Calculations on CaFe11O16 (P1, #1) with r2SCAN+U yield a volume of 11 Å³/atom. With DFT (r2SCAN), we obtain for Th3P4-type La3Se4 (NM calculation) a shear modulus of 23 GPa and a Young's modulus of 61 GPa. With DFT (r2SCAN), we obtain for DyHO (I4/mmm, #139) (remark: 4f moments left out) a net magnetic moment of 0.0 μB/atom. With r2SCAN+rVV10, we obtain for Ca3Bi2 (calcium bismuthide) (R-3c, #167) a volume of 38 Å³/atom. With DFT (r2SCAN), we obtain for K6MgSi8 (R-3c, #167) a net magnetic moment of 0.0 μB/atom. With r2SCAN+rVV10, we obtain for NaCu2InI6 (C2/m) a density of 5.13 g/cm³, an energy above competing phases of 39 meV/atom and a cohesive energy of 2.64 eV/atom. With DFT (r2SCAN), we obtain for TlAlF4 (thallium tetrafluoroaluminate) (C2/c, #15) a density of 6.25 g/cm³, an energy above competing phases of -26 meV/atom and a cohesive energy of 4.79 eV/atom. As measured, TlAlF4 (tetragonal, P4/mmm) has a density of 6.09 g/cm³. With DFT (r2SCAN), we obtain for CsTaO3 (C2/m) a density of 6.76 g/cm³ and a cohesive energy of 6.28 eV/atom. With DFT (r2SCAN), we obtain for Cr2TaNbO8 (Imm2, #44) a net magnetic moment of 0.0 μB/atom. Calculations on CsOH·4H2O (P1, #1) with DFT (r2SCAN) yield a theoretical band gap of 5.2 eV. Calculations on Sr3CaSiI4 (C2/m) with hybrid DFT (HSE06) yield a theoretical least direct gap of 0.87 eV. With r2SCAN+rVV10, we obtain for KNaCl2 (I41/amd) a net magnetic moment of 0.0 μB/atom. With r2SCAN+rVV10, we obtain for UNCl (uranium nitride chloride) (R-3m, #166) a states at Fermi level of 0.77 per eV per atom. With DFT (r2SCAN), we obtain for KSb(PO4)2 (R-3, #148) a net magnetic moment of 0.0 μB/atom. Calculations on Pd7Ag2Hg3Te4 (P2/m, #10) with r2SCAN+rVV10 yield a theoretical band gap of 0.0 eV. With DFT (r2SCAN), we obtain for GdWMoB6 (Pmma, #51) a largest atomic moment of 6.93 μB, a magnetisation of 0.88 T, a size of the spin polarisation at Fermi level of 1 % and a lead of parallel spins over the best other order of 5 meV per magnetic atom.